Calculated properties

kesterite CZTSe, vacancy on the Sn sublattice | HSE06 (remark: further charges may be stable) | transition level above valence band (+2/+1): 0.18 eV | transition level below conduction band (+2/+1): 0.81 eV | transition level above valence band (+1/0): 0.58 eV | transition level below conduction band (+1/0): 0.41 eV | transition level above valence band (0/-2): 0.67 eV | transition level below conduction band (0/-2): 0.32 eV
Nb3HfO6 [R-3], vacancy on the Nb sublattice | r2SCAN with HSE06 band edges (remark: further charges may be stable) | transition level above valence band (-2/-3): 1.80 eV | transition level below conduction band (-2/-3): 0.20 eV
m-hafnium oxide, La–Si defect pair (La_Hf–Si_Hf) | HSE06 (remark: the host may rearrange around La_Hf–Si_Hf(+2)) | transition level above valence band (+2/0): 0.34 eV | transition level below conduction band (+2/0): 5.35 eV
corundum (alumina), N–vacancy defect pair (N_O–V_Al) | HSE06 (remark: N_O–v_Al can rearrange into a lower defect) | transition level above valence band (0/-1): 2.50 eV | transition level below conduction band (0/-1): 5.60 eV | transition level above valence band (-1/-3): 3.02 eV | transition level below conduction band (-1/-3): 5.08 eV
scheelite scandium vanadate, native vanadium interstitial | r2SCAN with HSE06 band edges (remark: further charges may be stable) | transition level above valence band (+5/+3): 1.75 eV | transition level below conduction band (+5/+3): 2.23 eV | transition level above valence band (+3/+2): 2.24 eV | transition level below conduction band (+3/+2): 1.73 eV | transition level above valence band (+2/+1): 2.62 eV | transition level below conduction band (+2/+1): 1.36 eV
Ga2Te3 [Cc], Te on Ga's site, site 4a at 0.03 0.25 0.5 | DD-RSH-CAM | transition level above valence band (+3/+2): 0.08 eV | transition level below conduction band (+3/+2): 1.41 eV | transition level above valence band (+2/+1): 0.20 eV | transition level below conduction band (+2/+1): 1.29 eV | transition level above valence band (+1/0): 0.36 eV | transition level below conduction band (+1/0): 1.13 eV
Be4Te3Se [P-4m2], native Se interstitial | r2SCAN with HSE06 band edges (remark: further charges may be stable) | transition level above valence band (0/-2): 2.42 eV | transition level below conduction band (0/-2): 0.20 eV
InCuGeSe4 [I-4], vacancy on the Cu sublattice | DD-RSH-CAM | transition level above valence band (0/-1): 0.07 eV | transition level below conduction band (0/-1): 2.12 eV